polar orthorhombic (Pca21) ZrO2 with Al on 3.12% of the cation sites, Ga on 3.12% of the cation sites and compensating vacancies on 1.56% of the O sites, stress-free, one quasi-random Zr30AlGaO63 cell | r²SCAN | average low-frequency dielectric constant at constant strain 29.0 | static dielectric tensor component ε11 at fixed strain, with 1 along the long axis a 21.5 | ε22^S (static) 29.3 | static relative permittivity εr along the polar c-axis at constant strain 36.1
rutile-phase TiO2 containing 2 La in place of Ti and 1 vacant O site per 8 formula units, lowest-energy configuration found, (001) film under -2% biaxial strain, space group P1, ideal rutile axes with a ≤ b, single domain, constant strain, 0 K | LDA (remark: the same calculation in r2SCAN+rVV10 missed its lab check; the rutile cell is partly reconstructed; undoped rutile TiO2 comes out much too soft) | orientationally averaged static dielectric constant 21.4 | static εr perpendicular to the film surface 24.0 | εa(0) 19.7 | static εr along b 20.2 | static k value in the c direction 24.2
HfO2, tetragonal, S.G. P42/nmc, 9.38% of cation sites occupied by Si, σ = 0, single SQS configuration, Hf29Si3O64 | LDA (remark: the same calculation in r2SCAN+rVV10 missed its lab check; the tetragonal cell is distorted, and is tetragonal only on average) | average low-frequency dielectric constant at constant strain 34.1 | smallest principal static relative permittivity, strain-clamped 18.5 | intermediate principal static κ at fixed strain 34.8 | ε_max^S (static, largest principal value) 49.0
magnesium-doped HfO2 in the polar Pca2_1 phase, Mg on 3.12% of cation sites with compensating V_O on 1.56% of O sites, (111) film, -3% biaxial strain, one Hf31MgO63 SQS | r²SCAN (remark: not checked against measurements) | average low-frequency dielectric constant at constant strain 20.3 | out-of-plane static dielectric constant at fixed strain 22.6 | mean optical dielectric constant 4.66 | static dielectric tensor component ε11 at fixed strain, with 1 along the long axis a 17.8 | ε22^S (static) 21.1 | static relative permittivity εr along the polar c-axis at constant strain 22.1
tetragonal (P42/nmc) HfO2 with Zr on 25% of the cation sites, with the dopants filling adjacent cation planes in turn, normal to the polar phase's a axis, stress-free, Hf24Zr8O64 cell | r2SCAN+rVV10 (remark: this method missed its lab check; functionals disagree widely) | average low-frequency dielectric constant at constant strain 72.9 | smallest principal static relative permittivity, strain-clamped 17.1 | intermediate principal static κ at fixed strain 99.1 | ε_max^S (static, largest principal value) 102.5
monoclinic P21/c ZrO2 co-doped with La (6.25%) and Mo (3.12%) on the cation sublattice, σ = 0, single SQS configuration, Zr29La2MoO64 | r²SCAN | average low-frequency dielectric constant at constant strain 22.5 | smallest principal static relative permittivity, strain-clamped 18.2 | intermediate principal static κ at fixed strain 23.2 | ε_max^S (static, largest principal value) 26.1
Hf0.5Zr0.5O2, tetragonal, S.G. P42/nmc, 3.12% of cation sites occupied by Ge, σ = 0, single SQS configuration, Zr16Hf15GeO64 | HSE06 (remark: the same calculation in r2SCAN+rVV10 missed its lab check; functionals disagree widely) | average low-frequency dielectric constant at constant strain 53.9 | smallest principal static relative permittivity, strain-clamped 18.8 | intermediate principal static κ at fixed strain 69.9 | ε_max^S (static, largest principal value) 72.9
magnesium-doped ZrO2 in the polar Pca2_1 phase, Mg on 6.25% of cation sites with compensating V_O on 3.12% of O sites, (111) film, 0% biaxial strain, one Zr30Mg2O62 SQS | PBEsol (remark: not checked against measurements; linear only in small fields) | average low-frequency dielectric constant at constant strain 28.7 | out-of-plane static dielectric constant at fixed strain 29.6 | static dielectric tensor component ε11 at fixed strain, with 1 along the long axis a 21.6 | ε22^S (static) 27.4 | static relative permittivity εr along the polar c-axis at constant strain 36.9
La:ZrO2 (polar Pca2_1, 12.5% cation substitution, dopants clustered on adjacent sites, compensating vacancies on 3.12% of O sites), Zr28La4O62 supercell, cell shape and volume relaxed to zero stress | HSE06 (remark: the polar phase is strongly distorted; the cell is held, and may deform if free) | average low-frequency dielectric constant at constant strain 40.0 | static dielectric tensor component ε11 at fixed strain, with 1 along the long axis a 29.2 | ε22^S (static) 32.7 | static relative permittivity εr along the polar c-axis at constant strain 58.0
polar orthorhombic ZrO2 (space group Pca2₁), (101) film, biaxial in-plane strain of +1% | LDA (remark: not checked against measurements) | average low-frequency dielectric constant at constant strain 25.5 | out-of-plane static dielectric constant at fixed strain 23.8 | mean optical dielectric constant 5.50 | static dielectric tensor component ε11 at fixed strain, with 1 along the long axis a 21.7 | ε22^S (static) 28.5 | static relative permittivity εr along the polar c-axis at constant strain 26.4
monoclinic (P21/c) HfO2 with Dy on 12.5% of the cation sites and compensating vacancies on 3.12% of the O sites, stress-free, one quasi-random Hf28Dy4O62 cell | PBEsol | average low-frequency dielectric constant at constant strain 18.1 | smallest principal static relative permittivity, strain-clamped 15.6 | intermediate principal static κ at fixed strain 18.5 | ε_max^S (static, largest principal value) 20.2
tetragonal (P42/nmc) Hf0.5Zr0.5O2 with N on 1.56% of the anion sites and F on 1.56% of the anion sites, σ = 0, single SQS configuration, Hf16Zr16O62NF | PBEsol (remark: the same calculation in r2SCAN+rVV10 missed its lab check; functionals disagree widely) | average low-frequency dielectric constant at constant strain 69.1 | smallest principal static relative permittivity, strain-clamped 19.8 | intermediate principal static κ at fixed strain 74.4 | ε_max^S (static, largest principal value) 113.1
rutile TiO2 with 2 Sc for Ti and 2 Cl for O in 8 formula units, lowest arrangement found, stress-free, space group Imma, the ideal rutile cell's axes a ≤ b, single domain at 0 K and fixed strain | r2SCAN+rVV10 with PBEsol's Born charges and ε∞ (remark: this method missed its lab check; functionals disagree over twofold along one direction; undoped rutile TiO2 comes out much too soft) | orientationally averaged static dielectric constant 111 | εa(0) 143 | static εr along b 143 | static k value in the c direction 47.4
Ge:Hf0.5Zr0.5O2, monoclinic P21/c, with Ge on 3.12% of cation sites and uncompensated V_O on 1.56% of O sites, σ = 0, single SQS configuration, Zr16Hf15GeO63 | HSE06 (remark: not checked against measurements) | average low-frequency dielectric constant at constant strain 18.1 | mean optical dielectric constant 4.43 | smallest principal static relative permittivity, strain-clamped 15.6 | intermediate principal static κ at fixed strain 18.8 | ε_max^S (static, largest principal value) 20.1
monoclinic (P21/c) Hf0.5Zr0.5O2 with Gd on 12.5% of the cation sites and compensating vacancies on 3.12% of the O sites, clamped to the polar phase's (111) plane at +2% biaxial strain, in its own lowest orientation, one quasi-random Hf14Zr14Gd4O62 cell | r2SCAN+rVV10 (remark: not checked against measurements) | average low-frequency dielectric constant at constant strain 19.4 | clamped out-of-plane static dielectric constant, long axis tilted ~55° and 2-fold axis ~55° from the film normal, the normal lying within the obtuse angle 19.8 | mean optical dielectric constant 4.73 | smallest principal static relative permittivity, strain-clamped 17.1 | intermediate principal static κ at fixed strain 20.0 | ε_max^S (static, largest principal value) 21.2
tetragonal (P42/nmc) Hf0.5Zr0.5O2 with Ge on 6.25% of the cation sites, clamped to the polar phase's (111) plane at -2% biaxial strain, in its own lowest orientation, one quasi-random Hf15Zr15Ge2O64 cell | r²SCAN (remark: the same calculation in r2SCAN+rVV10 missed its lab check; the tetragonal cell is distorted, and is tetragonal only on average) | average low-frequency dielectric constant at constant strain 32.5 | strain-clamped static relative permittivity normal to the film, c axis at about 55° to the normal 34.9 | smallest principal static relative permittivity, strain-clamped 18.6 | intermediate principal static κ at fixed strain 35.5 | ε_max^S (static, largest principal value) 43.4